HSE06 gives BaAu2Sn2 (space group P21/m) a formation energy of -0.61 eV/atom.